First-principles data

Ba4In6O13 (Iba2), (100) surface | r2SCAN meta-GGA | surface formation energy 0.92 J/m²
perovskite FeTiO3 (Pnma, no. 62) | r2SCAN+U | maximum local magnetic moment 3.42 Bohr magnetons | magnetic polarization J 0.00 T | E(lowest non-FM order) − E(FM) -18 meV per magnetic atom; vs measured: FeTiO3 (ilmenite, R-3): ordered moment 4 μB (for Fe)
anti-La2O3-type Mg3N2 | r2SCAN meta-GGA | V/N 11.4 Å3/atom
pyrite-type PdN2 | r2SCAN meta-GGA | ρ_calc 7.02 g/cm³ | E_compound − E_competing phases 433 meV atom⁻¹ | atomization energy per atom 4.14 eV per atom | total DOS at the Fermi energy 0.04 per eV per atom
(201)-oriented Mn2Pt5Ga surface (Pbam, no. 55) | r2SCAN meta-GGA | work function φ 5.02 eV
Ru2TiGe (Fm-3m) | r2SCAN meta-GGA | formation energy per atom -0.76 eV per atom
Ca2Mg2As2O (I4/mmm, no. 139) | r2SCAN+rVV10 | shear modulus G 56 GPa | modulus of elasticity 134 GPa
Tl2MoF5 (C2/c, no. 15) | HSE06 hybrid DFT | net spin moment 0.00 μB per atom
AsSe2 (C2), (11-2) surface | r2SCAN meta-GGA (remark: may be polar) | surface formation energy 0.27 J/m²
AlSiCN (P3m1, no. 156) | the RPA on the bulk modulus (on r2SCAN's orbitals) | bulk modulus in the random-phase approximation 212.2 GPa
Ce2Ni5Ga5 (Pmmm) | r2SCAN meta-GGA | computed E_gap 0.00 eV
GaAlSb2 (I-42d) | r2SCAN+rVV10 | V/N 28.8 Å3/atom
Sr2OTe (P4/nmm) | HSE06 hybrid DFT | computed smallest valence-to-conduction band separation at the same k-point 2.80 eV
Sc2Se2S (C2/m, no. 12) | r2SCAN meta-GGA | ρ_calc 4.01 g/cm³ | E_compound − E_competing phases 8 meV atom⁻¹ | atomization energy per atom 5.25 eV per atom
Ti3Zn2O (P4132) | r2SCAN meta-GGA | formation energy per atom -1.15 eV per atom
antiperovskite Ce3AlN (Pm-3m, no. 221) | r2SCAN meta-GGA (remark: the magnetic order is undecided) | net spin moment 0.00 μB per atom
Mn2Te3O8 (C2/c) | r2SCAN+U | net spin moment 0.00 μB per atom
Pb8Ti8O23 (Pm, no. 6) | r2SCAN+U | formation energy per atom -2.48 eV per atom
Sr2SnS4 (Ama2, no. 40) | G0W0 with the Bethe-Salpeter equation (from r2SCAN) | computed optical band gap (G0W0-BSE) 3.80 eV | G0W0-BSE energy of the first direct exciton 3.80 eV | lowest singlet exciton binding energy based on G0W0 quasiparticle energies 0.407 eV
MnCoSi2 (P21, no. 4) | r2SCAN meta-GGA | bulk modulus B_0 206 GPa
Mn5Al (P4/mmm, no. 123) | r2SCAN meta-GGA | formation energy per atom -0.09 eV per atom
Ba2SiS4 (Pnma) | r2SCAN meta-GGA | ρ_calc 3.85 g/cm³ | E_compound − E_competing phases 8 meV atom⁻¹ | atomization energy per atom 4.83 eV per atom; vs measured: density 3.936 g/cm³ (orthorhombic, single crystal, X-ray density)
Y3Ni4As4 (Immm, no. 71) | the RPA on the bulk modulus (on r2SCAN's orbitals) | bulk modulus in the random-phase approximation 133.3 GPa
AgCu2F6 (C2/m, no. 12) | r2SCAN+U | maximum local magnetic moment 0.79 Bohr magnetons | magnetic polarization J 0.00 T | E(lowest non-FM order) − E(FM) -22 meV per magnetic atom